formula	system	method	result
molybdenum disulfide (MoS₂)	Mo recoil, 2H polytype, bonded to 6 S, 150-atom supercell at 0 K, r2SCAN+rVV10 lattice, recoil along [-1 0.73 0.27 -0.02], 55° off a bond direction, passing 0.8 Å from the Mo atom 3.1 Å ahead, single trajectory at 42.8 eV recoil	r2SCAN molecular dynamics	PKA displacement at t = 763.85 fs 3.07 Å; PKA displacement at t = 1147.28 fs 3.21 Å
disilicon dinitride oxide (Si₂N₂O)	N recoil, sinoite structure, axes c < b < a, PKA bonded to 3 Si, 200-atom supercell, 0 K, recoil about 3° off the line of one of its bonds, towards that neighbour, 3° from the nearest bond direction, 167° from the c axis, impact parameter 0.1 Å to the Si atom 1.7 Å ahead, single trajectory at 74 eV PKA energy	r2SCAN molecular dynamics	PKA displacement at t = 291.66 fs 2.83 Å; PKA displacement at t = 437.78 fs 2.84 Å